First-principles data

bare Ge(100), with buckled dimers (p(2×2)), Zr atom (in C6H18N3Zr; bonded to 3 N, and to 2 Ge of the surface) of the adsorbed product of the step Zr(NMe2)4 → Zr(NMe2)3* + NMe2*, coverage 0.78 per nm² by PBEsol ΔSCF on r2SCAN+rVV10 geometries (remark: its lab check passed, but had no case like this; its calibration, in a metal, may not carry over; the product may have lower forms; less sure, as electrons probably drifted into a level that the hole pulls down; less sure for a transition metal in a compound) => Zr 3d5/2 BE (vs. E_vac of the adsorbate-free surface, one-point calibration to experiment) 185.05 eV
hydroxylated monoclinic ZrO2(-111), with 4.5 bridging OH per nm², surface Zr atom (bonded to 7 O, and to O of the adsorbate; 1.7 Å below the adsorbate-free surface's top heavy atom) beside intact adsorbed Si(OEt)4, coverage 0.75 per nm² by HSE06 ΔSCF on r2SCAN+rVV10 geometries (remark: its lab check passed, but had no case like this; its calibration, in a metal, may not carry over; a bond of the surface opens; less sure for a transition metal in a compound) => Zr 3d5/2 BE (vs. E_vac of the adsorbate-free surface, one-point calibration to experiment) 186.44 eV